β-gallium oxide, (Ca_Ga + Zr_Ga) complex, global-minimum configuration found for each charge state
functional: HSE
remark: the supercell may bias an open shell's anisotropy; it may have changed its form; not checked against measurements
Fermi level above E_V at which the stable charge state changes between +1 and 0, with -2% biaxial strain in the (001) plane: 0.529 eV

4H-SiC in P63mc, Ti on Si's site next to interstitial O, in its lowest form at each charge
functional: HSE
remark: a charge isn't stable at this strain; not checked against measurements
Fermi level above E_V at which the stable charge state changes between +1 and 0, with -2% biaxial strain in the (001) plane: -0.527 eV